DFT results

| compound | symmetry | system | theory | remark | result |
|---|---|---|---|---|---|
| gas-phase ion-pair formation e⁻ + Zr(tBu)(OMe)3 → Zr(tBu)(OMe)2⁺ + OCH3⁻ + e⁻ | - | - | r²SCAN-D4//ωB97X-D3(BJ) | not checked against measurements | 0 K thermochemical limit for the reaction 8.81 eV |
| gallium(III) nitride (GaN) | - | $\mathrm{Ir_{i}}$, charge +3, atom: Ir with 6 N at 2.17 to 2.22 Å and 6 Ga at 2.33 to 2.78 Å, part of the defect | HSE06 ΔSCF on r²SCAN geometries | such values missed their lab check, which had only other elements; the frozen core may make Ir's shifts too large | Ir 4f core-level shift with respect to the iridium interstitial in the +1 charge state 2.53 eV |
| metathesis reaction AlH(CH$_{3}$)Cl + SiH$_{4}$ → AlH$_{2}$Cl + SiH$_{3}$CH$_{3}$ in the gas phase | - | - | transition-state theory with Eckart tunneling on ωB97M-V//ωB97X-D3(BJ) | not checked against measurements | log10 of the reaction efficiency k/k$_{coll}$ at 100 °C in the high-pressure limit -19.5; log10 of the reaction efficiency k/k$_{coll}$ at 200 °C in the high-pressure limit -16.4; log10 of the reaction efficiency k/k$_{coll}$ at 300 °C in the high-pressure limit -14.4; log10 of the reaction efficiency k/k$_{coll}$ at 400 °C in the high-pressure limit -12.9 |
| low-density non-crystalline InGaZnO$_{4}$ (mass density 5.24 g/cm³) | - | O atom (neighbours Ga at 1.80 Å (which has 4 O), Zn at 1.92 Å (4 O), Zn at 1.92 Å (4 O)), pristine structure from quench run 8, 1 eV line broadening, absolute energy scale set by the measured peak of ZnO | LAK with a full core hole on r²SCAN geometries | not checked against measurements; a learned potential made the glass | cross section at the 1st of 4 maxima in the O K-edge NEXAFS spectrum 0.77 Mb; σ$_{peak}$ (O K-edge, 2nd of 4 peaks) 0.93 Mb; O K-edge absorption cross section at the 3rd of 4 peaks 0.72 Mb; O K-edge absorption cross section at the 4th of 4 peaks 0.51 Mb |
| HF$_{2}$⁻-mediated Si–Ge bond scission in the SiGe model cluster Si(OH)$_{3}$-GeH$_{3}$ in water | - | associative pathway, 3 additional explicit waters, etchant concentration 1 mol/L | PBE0-D3(BJ)/SMD//B3LYP-D4 | this method missed its lab check | Gibbs free energy change at 25 °C from the separated reactants to the second intermediate, with the bond broken and a new group bonded to the central atom 10.8 kJ/mol |
| interstitial oxygen in amorphous In$_{2}$O$_{3}$ | - | site average | HISS | a learned potential made the glass; not checked against measurements; it may sooner change its charge at most sites; a lower hop is often missed | lowest single-hop barrier (charge -2, the spare oxide ion moves on) 0.89 eV; lowest single-hop barrier (charge 0, the O-O bond passes to another pair of O) 1.69 eV |
| gaseous AsH(NEt2)2 | - | name: bis(diethylamino)arsine | ωB97M-V//ωB97X-D3(BJ) | not checked against measurements | IE_v 7.63 eV; ionization energy (adiabatic) 7.12 eV |
| a shorted capacitor of monoclinic (P21/c) HfO2 (001) between Ir(110) electrodes | - | 8 cation planes thick, clamped to the polar phase's lattice, twofold axis a along the polar phase's long axis, fcc Ir strained to fit the film, abrupt single-domain model | LDA on r²SCAN+rVV10 geometries | not checked against measurements | magnitude of the out-of-plane electric field in the film 0.0 MV/cm |
| B1 lead(II) selenide | - | $\mathrm{Ta_{Pb}}$, chemical potentials referenced to the elemental phases | HSE06 | a hybrid suits this metal reservoir poorly; not checked against measurements | E$_{form}$ (E$_{F}$ at midgap) -0.10 eV; ground-state defect charge for E$_{F}$ − E$_{V}$ = E$_{g}$/2 3 e; energy of formation for net charge +3 with the electron chemical potential at the VBM -1.19 eV |
| cobalt disilicide (CoSi$_{2}$) | #225 | He trapped at a vacancy of Si, He at Si vacancy, 7 Si and 6 Co neighbours, vacancy formation included, He gas and elemental Si references | r²SCAN+rVV10 on rescaled r²SCAN geometries | not checked against measurements; a site further from the vacancy may bind it more | heat of solution without zero-point correction 4.45 eV; energy of dissolution (r2SCAN ZPVE included) 4.57 eV |
| metathesis reaction MoH(O)$_{2}$Cl + SiH$_{4}$ → MoH$_{2}$(O)$_{2}$ + SiH$_{3}$Cl in the gas phase | - | - | r²SCAN-D4//ωB97X-D3(BJ) | not checked against measurements | enthalpy of the singlet transition state relative to the separated reactants at 298 K 78.9 kJ/mol |
| germanium (Ge) | - | $\mathrm{Ir_{Ge}}$, ground-state structure at each charge state q | DD-r²SCAN | - | lowest eigenvalue of the elastic dipole tensor in charge state 0 (positive for lattice expansion) -4.2 eV; P$_{2}$ (q = 0), elastic dipole tensor eigenvalue with P$_{1}$ ≤ P$_{2}$ ≤ P$_{3}$ (positive for expansion) -3.3 eV; largest principal value of the elastic dipole tensor in charge state 0 (positive for lattice expansion) 3.6 eV |